With r²SCAN+SOC, we obtain for the (10-10) surface plane of Nb2YB6 (P6/mmm) (14.1 Å film) a workfunction of 5.05 eV.
Calculations on the (110) surface of VWGe4 (P4/mmm) (9.3 Å film) with r²SCAN+rVV10 yield a workfunction of 4.40 eV.
Calculations on the (001) surface plane of Cr3V (Cmcm) (6.0 Å film) with r2SCAN meta-GGA yield a workfunction of 4.92 eV.
With HSE12s, we obtain for a (0001)-oriented film of Rh3Ta (about 11 Å thick, with Cu for the outermost Rh) a workfunction of 4.41 eV.
Calculations on the (110) surface plane of AlGa3Co4 (P4/mmm) (6.0 Å film) with HSE06 hybrid DFT yield a workfunction of 4.70 eV.
Calculations on the (001) surface plane of AgRu5Y6 (Immm) (21.5 Å film) with WC yield a workfunction of 3.15 eV.
Calculations on the (110) surface plane of RuPu (Pm-3m) (7.0 Å film) with DFT (PBEsol) (remark: doubtful) yield a workfunction of 3.26 eV.
Calculations on the (110) surface plane of NiIr3 (Pmmm) (8.7 Å film) with DFT (PBEsol) yield a workfunction of 5.52 eV.
With DFT (PBEsol), we obtain for the (001) surface plane of Zr2O (P4_2/mnm) (8.1 Å film) a workfunction of 3.36 eV.
With vdW-DF3-opt1, we obtain for the (100) surface plane of PtRh2 (Pnma) (10.8 Å film) a workfunction of 5.01 eV.
With r²SCAN+SOC, we obtain for the (100) surface plane of W4Nb5 (I4/mmm) (9.7 Å film) a workfunction of 3.96 eV.
With DFT (PBEsol), we obtain for the (11-20) surface plane of Ti2CSb (R-3m) (4.8 Å film) a workfunction of 4.14 eV.